Relaxed structures from a DFT study of Be at the Σ5 (210)[001] symmetric tilt grain boundary in bcc Mo

They can include metastable forms and reference structures, such as a clean host or a free molecule. Learned potentials proposed many of the starting structures, and made any amorphous part.

A periodic cell (1 Be and 145 Mo atoms), relaxed in r2SCAN with the first 21 atoms held:
146
Lattice="12.6031 0 0 0 7.0453 0 0 0 26.1918" pbc="T T T"
Mo 9.452 1.679 0
Mo 4.401 1.765 0.131
Mo 6.965 1.769 0.29
Mo 2.405 4.184 1.033
Mo 5.536 4.225 1.046
Mo 8.645 4.182 1.039
Mo 11.814 4.15 1.012
Mo 0.781 6.439 1.406
Mo 10.29 6.401 1.434
Mo 7.126 6.347 1.508
Mo 3.927 6.376 1.476
Mo 11.779 6.347 24.684
Mo 2.375 6.376 24.716
Mo 5.52 6.439 24.786
Mo 8.614 6.401 24.758
Mo 0.765 4.225 25.146
Mo 3.897 4.184 25.158
Mo 7.091 4.15 25.18
Mo 10.26 4.182 25.152
Mo 11.94 1.769 25.902
Mo 1.901 1.765 26.061
Mo 11.816 1.409 2.285
Mo 2.429 1.396 2.374
Mo 5.533 1.375 2.489
Mo 8.664 1.38 2.459
Mo 0.812 3.509 3.033
Mo 10.241 3.51 3.049
Mo 3.976 3.518 3.072
Mo 7.096 3.51 3.096
Mo 2.379 5.642 3.707
Mo 8.682 5.633 3.739
Mo 11.834 5.645 3.676
Mo 5.53 5.635 3.755
Mo 0.8 0.664 4.411
Mo 10.263 0.666 4.44
Mo 3.949 0.671 4.46
Mo 7.106 0.667 4.475
Mo 2.374 2.799 5.15
Mo 11.829 2.799 5.127
Mo 5.528 2.807 5.208
Mo 8.678 2.801 5.19
Mo 0.802 4.899 5.827
Mo 10.254 4.897 5.84
Mo 3.953 4.904 5.858
Mo 7.104 4.91 5.881
Mo 2.373 7.001 6.549
Mo 11.827 7.002 6.53
Mo 5.526 7.007 6.603
Mo 8.681 7.003 6.591
Mo 0.798 2.053 7.244
Mo 3.947 2.065 7.286
Mo 7.102 2.07 7.295
Mo 10.254 2.063 7.272
Mo 2.377 4.163 7.936
Mo 11.823 4.162 7.923
Mo 5.523 4.173 8.005
Mo 8.682 4.17 7.992
Mo 0.796 6.299 8.648
Mo 3.955 6.305 8.684
Mo 7.102 6.307 8.72
Mo 10.245 6.304 8.668
Mo 2.368 1.31 9.399
Mo 8.672 1.329 9.436
Mo 11.825 1.312 9.388
Mo 5.525 1.329 9.451
Mo 0.792 3.439 9.997
Mo 10.275 3.458 10.05
Mo 3.917 3.46 10.062
Mo 7.098 3.482 10.069
Mo 2.325 5.578 10.696
Mo 11.863 5.582 10.684
Mo 5.462 5.592 10.829
Mo 8.758 5.594 10.805
Mo 3.912 0.602 11.667
Mo 7.085 0.583 11.698
Mo 10.269 0.612 11.653
Mo 11.873 2.731 12.049
Mo 2.305 2.737 12.052
Mo 5.496 2.862 12.073
Mo 8.686 2.858 12.067
Mo 0.779 0.264 12.33
Be 0.773 4.74 12.379
Mo 11.109 5.25 13.126
Mo 3.015 5.254 13.156
Mo 5.681 5.28 13.336
Mo 8.424 5.275 13.299
Mo 3.965 2.878 14.121
Mo 7.078 2.854 14.129
Mo 10.193 2.879 14.117
Mo 0.78 3.021 14.114
Mo 11.799 0.723 14.547
Mo 2.355 0.726 14.557
Mo 5.5 0.718 14.599
Mo 8.655 0.708 14.588
Mo 0.771 5.736 15.136
Mo 3.953 5.705 15.496
Mo 10.191 5.701 15.473
Mo 7.076 5.696 15.554
Mo 2.362 3.604 16.106
Mo 11.789 3.603 16.1
Mo 5.511 3.559 16.166
Mo 8.633 3.559 16.159
Mo 0.773 1.438 16.726
Mo 3.926 1.438 16.808
Mo 7.072 1.433 16.833
Mo 10.221 1.436 16.796
Mo 2.331 6.403 17.474
Mo 5.496 6.386 17.545
Mo 8.653 6.387 17.536
Mo 11.819 6.402 17.463
Mo 0.773 4.28 18.154
Mo 3.922 4.264 18.242
Mo 10.227 4.264 18.225
Mo 7.074 4.249 18.287
Mo 5.495 2.14 18.947
Mo 8.647 2.14 18.938
Mo 2.348 2.155 18.897
Mo 11.799 2.152 18.889
Mo 0.775 0.04 19.58
Mo 3.918 0.035 19.642
Mo 10.226 0.034 19.624
Mo 7.07 0.031 19.673
Mo 2.345 4.977 20.324
Mo 11.804 4.976 20.311
Mo 5.495 4.964 20.372
Mo 8.65 4.966 20.36
Mo 0.77 2.871 20.973
Mo 3.917 2.86 21.036
Mo 10.222 2.861 21.009
Mo 7.068 2.856 21.075
Mo 2.349 0.724 21.731
Mo 11.799 0.721 21.715
Mo 5.496 0.718 21.782
Mo 8.637 0.715 21.764
Mo 0.773 5.678 22.437
Mo 3.92 5.682 22.483
Mo 7.069 5.686 22.524
Mo 10.223 5.676 22.463
Mo 8.664 3.546 23.141
Mo 11.814 3.549 23.092
Mo 2.327 3.556 23.11
Mo 5.489 3.544 23.156
Mo 0.766 1.405 23.699
Mo 10.242 1.41 23.733
Mo 3.868 1.42 23.813
Mo 7.081 1.432 23.912

A periodic cell (1 Be and 145 Mo atoms), relaxed in r2SCAN with the first 21 atoms held:
146
Lattice="12.6031 0 0 0 7.0453 0 0 0 26.1918" pbc="T T T"
Mo 9.452 1.679 0
Mo 4.401 1.765 0.131
Mo 6.965 1.769 0.29
Mo 2.405 4.184 1.033
Mo 5.536 4.225 1.046
Mo 8.645 4.182 1.039
Mo 11.814 4.15 1.012
Mo 0.781 6.439 1.406
Mo 10.29 6.401 1.434
Mo 7.126 6.347 1.508
Mo 3.927 6.376 1.476
Mo 11.779 6.347 24.684
Mo 2.375 6.376 24.716
Mo 5.52 6.439 24.786
Mo 8.614 6.401 24.758
Mo 0.765 4.225 25.146
Mo 3.897 4.184 25.158
Mo 7.091 4.15 25.18
Mo 10.26 4.182 25.152
Mo 11.94 1.769 25.902
Mo 1.901 1.765 26.061
Mo 11.823 1.41 2.284
Mo 2.425 1.396 2.376
Mo 5.528 1.376 2.489
Mo 8.662 1.381 2.457
Mo 0.813 3.512 3.037
Mo 10.243 3.511 3.046
Mo 3.973 3.521 3.079
Mo 7.093 3.511 3.091
Mo 2.377 5.646 3.719
Mo 8.681 5.632 3.729
Mo 11.835 5.648 3.675
Mo 5.525 5.636 3.755
Mo 0.801 0.672 4.423
Mo 10.266 0.661 4.429
Mo 3.943 0.672 4.46
Mo 7.101 0.671 4.474
Mo 11.83 2.8 5.128
Mo 2.375 2.804 5.163
Mo 5.52 2.81 5.209
Mo 8.679 2.801 5.177
Mo 0.803 4.901 5.833
Mo 10.257 4.902 5.836
Mo 3.946 4.913 5.871
Mo 7.099 4.907 5.869
Mo 11.834 7.006 6.53
Mo 2.37 7.008 6.576
Mo 5.517 7.01 6.602
Mo 8.679 7.004 6.565
Mo 0.798 2.067 7.265
Mo 3.942 2.075 7.288
Mo 7.097 2.068 7.292
Mo 10.255 2.055 7.252
Mo 8.671 4.167 7.947
Mo 11.831 4.165 7.924
Mo 2.367 4.173 7.982
Mo 5.523 4.177 8.004
Mo 0.802 6.306 8.664
Mo 3.943 6.31 8.714
Mo 7.088 6.311 8.688
Mo 10.249 6.303 8.655
Mo 2.369 1.331 9.432
Mo 5.514 1.334 9.448
Mo 8.672 1.316 9.407
Mo 11.822 1.315 9.389
Mo 10.246 3.442 10.001
Mo 0.763 3.461 10.046
Mo 3.938 3.485 10.064
Mo 7.119 3.466 10.065
Mo 8.714 5.585 10.698
Mo 11.779 5.583 10.686
Mo 2.29 5.597 10.807
Mo 5.585 5.599 10.825
Mo 0.762 0.615 11.651
Mo 3.942 0.586 11.693
Mo 7.118 0.611 11.671
Mo 8.725 2.74 12.056
Mo 11.762 2.737 12.05
Mo 2.344 2.863 12.064
Mo 5.533 2.865 12.072
Mo 10.245 0.268 12.33
Be 10.252 4.743 12.382
Mo 12.514 5.26 13.129
Mo 7.999 5.257 13.151
Mo 2.585 5.277 13.303
Mo 5.326 5.281 13.327
Mo 0.827 2.882 14.114
Mo 3.941 2.853 14.128
Mo 7.054 2.881 14.123
Mo 10.239 3.022 14.117
Mo 11.818 0.726 14.546
Mo 2.359 0.711 14.583
Mo 5.519 0.716 14.597
Mo 8.66 0.729 14.561
Mo 10.24 5.737 15.139
Mo 0.819 5.704 15.477
Mo 7.062 5.705 15.492
Mo 3.94 5.697 15.551
Mo 8.649 3.604 16.112
Mo 11.824 3.606 16.1
Mo 2.375 3.561 16.153
Mo 5.497 3.561 16.166
Mo 10.233 1.439 16.733
Mo 0.784 1.439 16.789
Mo 3.937 1.435 16.827
Mo 7.084 1.438 16.812
Mo 2.356 6.39 17.529
Mo 5.518 6.388 17.544
Mo 8.677 6.404 17.481
Mo 11.791 6.405 17.464
Mo 0.78 4.266 18.22
Mo 7.09 4.265 18.249
Mo 10.233 4.282 18.16
Mo 3.94 4.251 18.278
Mo 2.357 2.142 18.93
Mo 5.513 2.142 18.947
Mo 8.656 2.155 18.905
Mo 11.803 2.156 18.888
Mo 0.772 0.037 19.615
Mo 10.224 0.041 19.59
Mo 3.939 0.032 19.657
Mo 7.09 0.038 19.658
Mo 2.354 4.971 20.349
Mo 8.658 4.974 20.335
Mo 11.799 4.978 20.311
Mo 5.513 4.966 20.371
Mo 0.771 2.864 20.993
Mo 10.224 2.871 20.989
Mo 3.93 2.859 21.053
Mo 7.081 2.861 21.058
Mo 2.359 0.719 21.747
Mo 8.646 0.722 21.748
Mo 11.798 0.723 21.714
Mo 5.508 0.719 21.781
Mo 0.774 5.675 22.447
Mo 3.933 5.682 22.494
Mo 7.08 5.69 22.514
Mo 10.224 5.681 22.452
Mo 11.812 3.549 23.092
Mo 2.331 3.551 23.121
Mo 8.669 3.553 23.129
Mo 5.498 3.547 23.155
Mo 0.768 1.402 23.703
Mo 10.242 1.414 23.728
Mo 3.875 1.419 23.819
Mo 7.092 1.435 23.909

A periodic cell (1 Be and 145 Mo atoms), relaxed in r2SCAN with the first 21 atoms held:
146
Lattice="12.6031 0 0 0 7.0453 0 0 0 26.1918" pbc="T T T"
Mo 9.452 1.679 0
Mo 4.401 1.765 0.131
Mo 6.965 1.769 0.29
Mo 2.405 4.184 1.033
Mo 5.536 4.225 1.046
Mo 8.645 4.182 1.039
Mo 11.814 4.15 1.012
Mo 0.781 6.439 1.406
Mo 10.29 6.401 1.434
Mo 7.126 6.347 1.508
Mo 3.927 6.376 1.476
Mo 11.779 6.347 24.684
Mo 2.375 6.376 24.716
Mo 5.52 6.439 24.786
Mo 8.614 6.401 24.758
Mo 0.765 4.225 25.146
Mo 3.897 4.184 25.158
Mo 7.091 4.15 25.18
Mo 10.26 4.182 25.152
Mo 11.94 1.769 25.902
Mo 1.901 1.765 26.061
Mo 11.828 1.434 2.283
Mo 2.429 1.425 2.381
Mo 5.53 1.404 2.49
Mo 8.665 1.408 2.454
Mo 10.249 3.546 3.049
Mo 7.095 3.544 3.089
Mo 0.817 3.552 3.05
Mo 3.973 3.557 3.084
Mo 2.378 5.689 3.719
Mo 5.526 5.676 3.746
Mo 8.69 5.673 3.719
Mo 11.845 5.689 3.677
Mo 0.807 0.724 4.427
Mo 10.274 0.715 4.427
Mo 3.944 0.724 4.463
Mo 7.107 0.716 4.462
Mo 11.839 2.86 5.133
Mo 2.376 2.87 5.178
Mo 5.522 2.866 5.2
Mo 8.685 2.858 5.165
Mo 0.81 4.972 5.847
Mo 10.267 4.965 5.829
Mo 3.945 4.977 5.871
Mo 7.103 4.97 5.855
Mo 11.848 0.036 6.533
Mo 2.374 0.04 6.587
Mo 5.514 0.037 6.578
Mo 8.69 0.029 6.551
Mo 7.103 2.14 7.269
Mo 10.266 2.139 7.251
Mo 0.806 2.154 7.278
Mo 3.947 2.155 7.299
Mo 8.686 4.25 7.926
Mo 11.841 4.263 7.94
Mo 2.378 4.28 8.021
Mo 5.524 4.266 7.975
Mo 0.821 6.402 8.703
Mo 3.932 6.403 8.724
Mo 7.099 6.389 8.67
Mo 10.263 6.387 8.653
Mo 5.527 1.437 9.405
Mo 8.681 1.433 9.374
Mo 11.832 1.438 9.378
Mo 2.375 1.436 9.452
Mo 7.116 3.559 10.044
Mo 10.24 3.559 10.028
Mo 0.787 3.602 10.074
Mo 3.96 3.603 10.09
Mo 8.681 5.695 10.648
Mo 5.562 5.701 10.722
Mo 11.808 5.703 10.69
Mo 2.381 5.736 11.048
Mo 0.795 0.732 11.624
Mo 3.952 0.725 11.645
Mo 7.092 0.707 11.616
Mo 10.257 0.716 11.597
Mo 5.562 2.882 12.079
Mo 8.678 2.851 12.067
Mo 11.79 2.88 12.071
Mo 2.369 3.021 12.072
Mo 7.342 5.271 12.908
Mo 10.088 5.28 12.855
Mo 0.148 5.262 13.021
Mo 4.658 5.26 13.072
Be 2.384 4.742 13.806
Mo 2.369 0.268 13.862
Mo 0.843 2.741 14.134
Mo 3.882 2.736 14.139
Mo 7.066 2.858 14.132
Mo 10.25 2.864 14.121
Mo 5.482 0.616 14.544
Mo 8.665 0.584 14.503
Mo 11.837 0.604 14.518
Mo 6.995 5.595 15.395
Mo 10.277 5.593 15.365
Mo 0.821 5.582 15.483
Mo 3.893 5.581 15.508
Mo 5.475 3.458 16.149
Mo 8.646 3.479 16.137
Mo 11.827 3.465 16.125
Mo 2.355 3.441 16.184
Mo 10.22 1.33 16.747
Mo 0.773 1.315 16.776
Mo 3.929 1.316 16.796
Mo 7.078 1.328 16.771
Mo 2.35 6.304 17.526
Mo 5.512 6.304 17.532
Mo 8.649 6.306 17.486
Mo 11.791 6.309 17.501
Mo 0.768 4.166 18.235
Mo 7.073 4.17 18.223
Mo 10.224 4.174 18.195
Mo 3.935 4.164 18.259
Mo 2.353 2.055 18.93
Mo 5.504 2.064 18.928
Mo 8.646 2.07 18.914
Mo 11.794 2.067 18.899
Mo 0.771 7.004 19.616
Mo 3.935 7.004 19.645
Mo 7.075 7.007 19.635
Mo 10.213 7.007 19.598
Mo 2.353 4.907 20.341
Mo 8.647 4.907 20.334
Mo 11.794 4.906 20.321
Mo 5.507 4.899 20.361
Mo 0.77 2.803 20.998
Mo 3.925 2.799 21.043
Mo 10.215 2.804 21
Mo 7.073 2.802 21.051
Mo 2.355 0.664 21.746
Mo 8.637 0.668 21.749
Mo 11.793 0.67 21.718
Mo 5.504 0.67 21.768
Mo 0.771 5.631 22.447
Mo 3.928 5.642 22.486
Mo 7.072 5.65 22.504
Mo 10.218 5.636 22.451
Mo 2.33 3.517 23.122
Mo 8.663 3.516 23.134
Mo 11.81 3.511 23.1
Mo 5.493 3.511 23.156
Mo 0.766 1.374 23.706
Mo 10.235 1.384 23.732
Mo 3.877 1.394 23.819
Mo 7.082 1.41 23.907

A periodic cell (1 Be and 146 Mo atoms), relaxed in r2SCAN with the first 21 atoms held:
147
Lattice="12.6031 0 0 0 7.0453 0 0 0 26.1918" pbc="T T T"
Mo 9.452 1.679 0
Mo 4.401 1.765 0.131
Mo 6.965 1.769 0.29
Mo 2.405 4.184 1.033
Mo 5.536 4.225 1.046
Mo 8.645 4.182 1.039
Mo 11.814 4.15 1.012
Mo 0.781 6.439 1.406
Mo 10.29 6.401 1.434
Mo 7.126 6.347 1.508
Mo 3.927 6.376 1.476
Mo 11.779 6.347 24.684
Mo 2.375 6.376 24.716
Mo 5.52 6.439 24.786
Mo 8.614 6.401 24.758
Mo 0.765 4.225 25.146
Mo 3.897 4.184 25.158
Mo 7.091 4.15 25.18
Mo 10.26 4.182 25.152
Mo 11.94 1.769 25.902
Mo 1.901 1.765 26.061
Mo 11.819 1.432 2.269
Mo 2.43 1.422 2.366
Mo 8.661 1.407 2.447
Mo 5.531 1.403 2.481
Mo 0.814 3.545 3.024
Mo 10.242 3.544 3.037
Mo 7.093 3.546 3.085
Mo 3.976 3.554 3.067
Mo 11.836 5.689 3.649
Mo 2.38 5.687 3.691
Mo 5.529 5.678 3.735
Mo 8.682 5.676 3.712
Mo 0.802 0.723 4.393
Mo 3.948 0.724 4.441
Mo 10.265 0.718 4.411
Mo 7.103 0.722 4.457
Mo 2.378 2.864 5.131
Mo 11.831 2.863 5.097
Mo 5.525 2.869 5.19
Mo 8.677 2.862 5.157
Mo 0.804 4.972 5.796
Mo 3.953 4.976 5.836
Mo 7.1 4.976 5.847
Mo 10.255 4.971 5.803
Mo 2.377 0.043 6.522
Mo 8.677 0.041 6.537
Mo 11.832 0.043 6.49
Mo 5.523 0.038 6.571
Mo 10.252 2.15 7.228
Mo 0.8 2.151 7.22
Mo 3.947 2.152 7.262
Mo 7.098 2.152 7.271
Mo 2.374 4.26 7.911
Mo 8.678 4.26 7.921
Mo 11.83 4.261 7.879
Mo 5.525 4.259 7.978
Mo 0.804 6.407 8.6
Mo 10.245 6.407 8.606
Mo 3.958 6.4 8.659
Mo 7.088 6.401 8.666
Mo 11.825 1.471 9.342
Mo 5.522 1.424 9.421
Mo 2.378 1.45 9.358
Mo 8.668 1.452 9.366
Mo 0.778 3.581 9.994
Mo 10.261 3.58 9.998
Mo 3.935 3.565 10.051
Mo 7.105 3.566 10.056
Mo 2.361 5.712 10.613
Mo 8.682 5.713 10.618
Mo 11.824 5.753 10.566
Mo 5.522 5.669 10.825
Mo 0.831 0.793 11.564
Mo 10.219 0.791 11.565
Mo 3.98 0.672 11.659
Mo 7.059 0.671 11.666
Mo 2.342 2.93 12.058
Mo 5.516 2.93 12.082
Mo 8.693 2.92 12.063
Mo 11.819 2.944 12.078
Mo 10.38 5.345 12.673
Mo 0.644 5.354 12.675
Mo 3.068 5.379 13.092
Mo 7.955 5.364 13.094
Mo 5.512 5.251 13.43
Mo 0.819 2.756 14.146
Mo 3.951 2.831 14.142
Mo 7.07 2.826 14.147
Mo 10.205 2.752 14.151
Be 11.812 4.442 14.182
Mo 11.811 0.511 14.492
Mo 2.328 0.618 14.533
Mo 8.69 0.616 14.542
Mo 5.509 0.693 14.605
Mo 0.836 5.566 15.438
Mo 10.18 5.564 15.439
Mo 3.937 5.622 15.569
Mo 7.079 5.621 15.572
Mo 11.805 3.396 16.249
Mo 2.372 3.465 16.169
Mo 5.505 3.489 16.196
Mo 8.638 3.463 16.175
Mo 0.784 1.303 16.802
Mo 10.221 1.3 16.81
Mo 3.932 1.353 16.831
Mo 7.078 1.35 16.837
Mo 2.353 6.311 17.542
Mo 11.805 6.287 17.503
Mo 5.506 6.319 17.569
Mo 8.655 6.306 17.55
Mo 0.787 4.167 18.25
Mo 3.934 4.175 18.281
Mo 7.078 4.172 18.291
Mo 10.219 4.167 18.258
Mo 2.353 2.068 18.941
Mo 11.8 2.042 18.951
Mo 5.504 2.071 18.967
Mo 8.65 2.065 18.951
Mo 0.776 7.003 19.631
Mo 10.221 7.001 19.642
Mo 3.927 7.011 19.67
Mo 7.08 7.01 19.686
Mo 11.801 4.903 20.338
Mo 2.354 4.907 20.363
Mo 5.504 4.906 20.385
Mo 8.65 4.902 20.376
Mo 0.773 2.801 21.017
Mo 10.22 2.8 21.035
Mo 3.925 2.804 21.064
Mo 7.073 2.801 21.087
Mo 11.799 0.661 21.741
Mo 2.356 0.668 21.755
Mo 5.503 0.669 21.794
Mo 8.64 0.665 21.773
Mo 0.775 5.63 22.458
Mo 3.926 5.641 22.5
Mo 7.074 5.646 22.531
Mo 10.222 5.632 22.475
Mo 2.329 3.513 23.134
Mo 11.813 3.507 23.109
Mo 5.492 3.508 23.171
Mo 8.664 3.507 23.157
Mo 0.77 1.368 23.719
Mo 10.24 1.378 23.746
Mo 3.875 1.392 23.828
Mo 7.083 1.408 23.92

A periodic cell (1 Be and 146 Mo atoms), relaxed in r2SCAN with the first 21 atoms held:
147
Lattice="12.6031 0 0 0 7.0453 0 0 0 26.1918" pbc="T T T"
Mo 9.452 1.679 0
Mo 4.401 1.765 0.131
Mo 6.965 1.769 0.29
Mo 2.405 4.184 1.033
Mo 5.536 4.225 1.046
Mo 8.645 4.182 1.039
Mo 11.814 4.15 1.012
Mo 0.781 6.439 1.406
Mo 10.29 6.401 1.434
Mo 7.126 6.347 1.508
Mo 3.927 6.376 1.476
Mo 11.779 6.347 24.684
Mo 2.375 6.376 24.716
Mo 5.52 6.439 24.786
Mo 8.614 6.401 24.758
Mo 0.765 4.225 25.146
Mo 3.897 4.184 25.158
Mo 7.091 4.15 25.18
Mo 10.26 4.182 25.152
Mo 11.94 1.769 25.902
Mo 1.901 1.765 26.061
Mo 11.812 1.434 2.276
Mo 2.426 1.421 2.361
Mo 5.533 1.401 2.477
Mo 8.663 1.408 2.452
Mo 0.808 3.544 3.025
Mo 10.241 3.548 3.046
Mo 7.097 3.545 3.085
Mo 3.975 3.551 3.059
Mo 2.373 5.686 3.679
Mo 5.531 5.677 3.728
Mo 8.684 5.677 3.72
Mo 11.829 5.69 3.661
Mo 0.795 0.722 4.393
Mo 3.944 0.722 4.43
Mo 10.261 0.719 4.424
Mo 7.108 0.721 4.457
Mo 2.371 2.865 5.118
Mo 11.825 2.862 5.11
Mo 5.529 2.866 5.174
Mo 8.681 2.863 5.174
Mo 0.794 4.971 5.795
Mo 3.95 4.978 5.819
Mo 7.109 4.975 5.847
Mo 10.253 4.969 5.822
Mo 2.365 0.044 6.506
Mo 5.53 0.043 6.548
Mo 11.82 0.042 6.504
Mo 8.685 0.035 6.563
Mo 0.79 2.151 7.221
Mo 3.945 2.152 7.238
Mo 7.103 2.149 7.269
Mo 10.25 2.149 7.254
Mo 2.369 4.262 7.888
Mo 5.526 4.259 7.931
Mo 11.825 4.259 7.901
Mo 8.679 4.257 7.969
Mo 0.785 6.407 8.601
Mo 3.952 6.41 8.615
Mo 7.111 6.399 8.665
Mo 10.239 6.397 8.65
Mo 2.366 1.472 9.35
Mo 8.675 1.422 9.415
Mo 11.815 1.45 9.351
Mo 5.528 1.452 9.374
Mo 0.803 3.579 9.995
Mo 3.924 3.583 10.006
Mo 10.254 3.563 10.044
Mo 7.086 3.565 10.054
Mo 5.511 5.711 10.622
Mo 11.828 5.713 10.61
Mo 2.364 5.753 10.569
Mo 8.674 5.668 10.817
Mo 0.758 0.792 11.561
Mo 3.979 0.792 11.576
Mo 7.13 0.673 11.665
Mo 10.208 0.672 11.654
Mo 2.361 2.946 12.08
Mo 5.491 2.934 12.066
Mo 8.667 2.932 12.081
Mo 11.838 2.921 12.057
Mo 0.92 5.35 12.675
Mo 3.785 5.358 12.682
Mo 6.205 5.395 13.103
Mo 11.099 5.359 13.086
Mo 8.651 5.254 13.423
Mo 0.748 2.753 14.147
Mo 7.096 2.836 14.143
Mo 10.214 2.827 14.143
Mo 3.964 2.758 14.152
Be 2.354 4.441 14.186
Mo 2.354 0.513 14.498
Mo 5.472 0.623 14.546
Mo 11.835 0.615 14.528
Mo 8.648 0.692 14.599
Mo 0.724 5.566 15.436
Mo 3.98 5.564 15.449
Mo 7.078 5.622 15.574
Mo 10.222 5.622 15.561
Mo 5.516 3.463 16.181
Mo 8.648 3.491 16.191
Mo 11.786 3.466 16.164
Mo 2.352 3.397 16.253
Mo 0.769 1.303 16.802
Mo 3.933 1.302 16.819
Mo 7.074 1.352 16.837
Mo 10.223 1.353 16.822
Mo 2.354 6.287 17.51
Mo 11.805 6.311 17.534
Mo 5.5 6.308 17.558
Mo 8.649 6.321 17.562
Mo 0.768 4.168 18.25
Mo 3.937 4.167 18.27
Mo 7.075 4.174 18.291
Mo 10.222 4.174 18.268
Mo 11.801 2.067 18.935
Mo 2.353 2.044 18.957
Mo 5.497 2.067 18.958
Mo 8.644 2.072 18.959
Mo 0.779 7.004 19.632
Mo 3.929 7.003 19.658
Mo 7.065 7.012 19.686
Mo 10.223 7.011 19.653
Mo 11.801 4.909 20.349
Mo 2.354 4.903 20.352
Mo 5.5 4.901 20.386
Mo 8.646 4.908 20.375
Mo 0.772 2.804 21.017
Mo 10.219 2.804 21.039
Mo 3.924 2.799 21.061
Mo 7.068 2.803 21.087
Mo 11.799 0.667 21.738
Mo 2.356 0.664 21.756
Mo 5.498 0.668 21.789
Mo 8.635 0.667 21.777
Mo 0.775 5.632 22.46
Mo 3.925 5.641 22.495
Mo 7.068 5.648 22.531
Mo 10.221 5.634 22.479
Mo 2.329 3.515 23.129
Mo 11.813 3.506 23.113
Mo 5.49 3.506 23.169
Mo 8.662 3.51 23.157
Mo 0.769 1.37 23.718
Mo 10.239 1.381 23.747
Mo 3.873 1.391 23.827
Mo 7.08 1.409 23.919

A periodic cell (1 Be and 146 Mo atoms), relaxed in r2SCAN with the first 21 atoms held:
147
Lattice="12.6031 0 0 0 7.0453 0 0 0 26.1918" pbc="T T T"
Mo 9.452 1.679 0
Mo 4.401 1.765 0.131
Mo 6.965 1.769 0.29
Mo 2.405 4.184 1.033
Mo 5.536 4.225 1.046
Mo 8.645 4.182 1.039
Mo 11.814 4.15 1.012
Mo 0.781 6.439 1.406
Mo 10.29 6.401 1.434
Mo 7.126 6.347 1.508
Mo 3.927 6.376 1.476
Mo 11.779 6.347 24.684
Mo 2.375 6.376 24.716
Mo 5.52 6.439 24.786
Mo 8.614 6.401 24.758
Mo 0.765 4.225 25.146
Mo 3.897 4.184 25.158
Mo 7.091 4.15 25.18
Mo 10.26 4.182 25.152
Mo 11.94 1.769 25.902
Mo 1.901 1.765 26.061
Mo 11.815 1.409 2.275
Mo 2.423 1.395 2.362
Mo 8.663 1.38 2.446
Mo 5.53 1.374 2.473
Mo 0.809 3.509 3.023
Mo 10.241 3.512 3.04
Mo 3.972 3.518 3.059
Mo 7.094 3.508 3.078
Mo 2.372 5.646 3.691
Mo 5.528 5.636 3.728
Mo 8.684 5.636 3.717
Mo 11.832 5.649 3.665
Mo 0.795 0.672 4.403
Mo 3.942 0.674 4.434
Mo 10.266 0.663 4.418
Mo 7.107 0.671 4.453
Mo 2.368 2.809 5.127
Mo 11.827 2.803 5.11
Mo 5.524 2.812 5.171
Mo 8.68 2.804 5.158
Mo 0.794 4.906 5.806
Mo 3.944 4.918 5.832
Mo 7.104 4.913 5.842
Mo 10.255 4.902 5.826
Mo 2.358 7.017 6.522
Mo 5.526 7.018 6.548
Mo 11.826 7.008 6.516
Mo 8.686 7.006 6.551
Mo 10.254 2.047 7.224
Mo 0.789 2.073 7.234
Mo 3.94 2.079 7.243
Mo 7.102 2.071 7.257
Mo 2.366 4.18 7.911
Mo 5.52 4.18 7.932
Mo 8.669 4.172 7.933
Mo 11.832 4.171 7.912
Mo 0.788 6.314 8.635
Mo 3.941 6.329 8.639
Mo 7.1 6.318 8.658
Mo 10.249 6.29 8.672
Mo 8.668 1.308 9.382
Mo 11.826 1.307 9.366
Mo 2.363 1.358 9.362
Mo 5.516 1.361 9.378
Mo 10.244 3.402 9.932
Mo 0.803 3.469 10.011
Mo 3.936 3.498 10.008
Mo 7.076 3.472 10.027
Mo 2.365 5.629 10.624
Mo 5.512 5.629 10.633
Mo 8.617 5.573 10.748
Mo 11.869 5.57 10.74
Mo 0.754 0.63 11.646
Mo 3.935 0.699 11.601
Mo 10.239 0.52 11.687
Mo 7.119 0.627 11.666
Mo 8.631 2.76 12.043
Mo 11.847 2.761 12.036
Be 10.239 4.445 12
Mo 2.375 2.841 12.05
Mo 5.496 2.842 12.054
Mo 3.934 5.26 12.775
Mo 1.487 5.397 13.095
Mo 6.381 5.397 13.107
Mo 8.803 5.361 13.509
Mo 11.666 5.362 13.506
Mo 0.76 2.94 14.126
Mo 3.933 2.94 14.116
Mo 7.106 2.939 14.131
Mo 10.234 2.952 14.108
Mo 2.396 0.682 14.53
Mo 5.471 0.684 14.542
Mo 8.616 0.799 14.621
Mo 11.846 0.799 14.615
Mo 3.934 5.675 15.38
Mo 0.775 5.719 15.571
Mo 7.088 5.719 15.584
Mo 10.232 5.76 15.617
Mo 2.347 3.571 16.143
Mo 5.513 3.569 16.153
Mo 8.667 3.588 16.191
Mo 11.79 3.589 16.182
Mo 3.932 1.428 16.788
Mo 0.788 1.458 16.818
Mo 7.07 1.456 16.838
Mo 10.226 1.478 16.834
Mo 2.369 6.405 17.533
Mo 5.494 6.403 17.547
Mo 8.644 6.415 17.584
Mo 11.814 6.417 17.572
Mo 3.933 4.262 18.234
Mo 0.782 4.265 18.263
Mo 7.076 4.264 18.291
Mo 10.226 4.268 18.291
Mo 2.359 2.156 18.93
Mo 5.499 2.155 18.945
Mo 11.804 2.156 18.948
Mo 8.642 2.156 18.962
Mo 0.789 0.048 19.645
Mo 3.934 0.041 19.646
Mo 7.064 0.047 19.686
Mo 10.217 0.048 19.67
Mo 2.361 4.98 20.357
Mo 5.499 4.974 20.378
Mo 8.643 4.977 20.386
Mo 11.805 4.983 20.362
Mo 0.779 2.87 21.018
Mo 3.926 2.868 21.043
Mo 10.219 2.869 21.047
Mo 7.067 2.866 21.082
Mo 11.8 0.724 21.746
Mo 2.361 0.727 21.752
Mo 5.497 0.726 21.785
Mo 8.633 0.723 21.782
Mo 0.779 5.68 22.465
Mo 3.928 5.689 22.493
Mo 7.066 5.694 22.53
Mo 10.219 5.68 22.491
Mo 11.815 3.546 23.114
Mo 2.333 3.555 23.125
Mo 8.661 3.548 23.153
Mo 5.49 3.551 23.157
Mo 0.771 1.402 23.716
Mo 10.239 1.411 23.748
Mo 3.874 1.423 23.821
Mo 7.077 1.436 23.919
